Simulation summary

Within r2SCAN+rVV10, trimethylaluminium adsorbed on a full inhibitor layer of butanethiol (bound by BuSH → C4H9* + S* + ½ H2; 2.7 per nm²) on W (110), bare (1.48 nm² of surface per supercell) is found to have a smallest separation between an Al atom of the molecule and an S atom of an inhibitor of 2.54 angstrom, a precursor Al height above the top non-hydrogen atom of the undisturbed layer of -0.2 angstrom and a net charge of the adsorbed molecule by Bader charge analysis of 0.00 e.